| formula | space group | case | method | static permittivity, as AMSET was given it | polar phonon's effective energy [meV] |
|---|---|---|---|---|---|
| ordered In0.875Ga0.125P | F-43m | - | phonons at Γ and the response to a field (r2SCAN+rVV10) | 12.5 | 43 |
| Ga2In2AuAg3Te8 | P2 | - | phonons at Γ and the response to a field (r2SCAN+rVV10) | 13.9 | 15 |
| Sn3TeSe2 | Pnma | temperature: 600, carriers: electrons, doping: 19 | phonons at Γ and the response to a field (r2SCAN+rVV10) | 32.0 | 20 |
| AcP | Fm-3m | temperature: 900, bands: hse06, carriers: electrons, doping: 19 | phonons at Γ and the response to a field (r2SCAN) | 45.0 | 32 |
| AuRa2P | Fm-3m | temperature: 600, bands: hse06, carriers: electrons, doping: 19 | phonons at Γ and the response to a field (r2SCAN+rVV10) | 27.9 | 24 |
| BiMg3N | Pm-3m | temperature: 600, bands: hse06, carriers: holes, doping: 19 | phonons at Γ and the response to a field (r2SCAN+rVV10) | 26.1 | 42 |
| Sn3Ir4LaSb9 | R3 | temperature: 300, bands: hse06, carriers: electrons, doping: 19 | phonons at Γ and the response to a field (r2SCAN+rVV10) | 55.1 | 10 |
| SbAsTe3 | R3m | temperature: 600, bands: hse06, carriers: holes, doping: 19 | phonons at Γ and the response to a field (r2SCAN+rVV10) | 404.3 | 18 |
| RaTe3 | P-421m | temperature: 600, bands: hse06, carriers: holes, doping: 19 | phonons at Γ and the response to a field (r2SCAN+rVV10) | 18.0 | 12 |
| stannite CdCu2SiTe4 | I-42m | temperature: 600, bands: hse06, carriers: electrons, doping: 19 | phonons at Γ and the response to a field (r2SCAN) | 12.7 | 19 |
| ZnGaAlGeN4 | I-4 | temperature: 600, bands: hse06, carriers: holes, doping: 21 | phonons at Γ and the response to a field (r2SCAN) | 9.4 | 90 |
| ordered ZnSb0.5As0.5 | Pca21 | temperature: 600, bands: hse06, carriers: holes, doping: 19 | phonons at Γ and the response to a field (r2SCAN+rVV10) | 25.5 | 18 |
| Ca3Al2As4 | C2/c | - | phonons at Γ and the response to a field (r2SCAN) | 17.7 | 27 |
| Ag3Sn2Ge3P6 | I-43m | temperature: 900, bands: hse06, carriers: electrons, doping: 19 | phonons at Γ and the response to a field (r2SCAN+rVV10) | 24.5 | 17 |
| ThCoSb | F-43m | temperature: 900, bands: hse06, carriers: holes, doping: 19 | phonons at Γ and the response to a field (r2SCAN) | 37.7 | 20 |
| GaCsP2 | P212121 | - | phonons at Γ and the response to a field (r2SCAN) | 9.4 | 18 |